Computed values

- Mg3ZnTe4 (P-43m): DFT (PBEsol) average volume per atom 32.0 Å^3/atom
- LaInF6 (Fm-3m), (001) plane strained biaxially by +1%: PET-MAD-S 1.6 (machine-learned potential) average volume per atom 21.9 Å^3/atom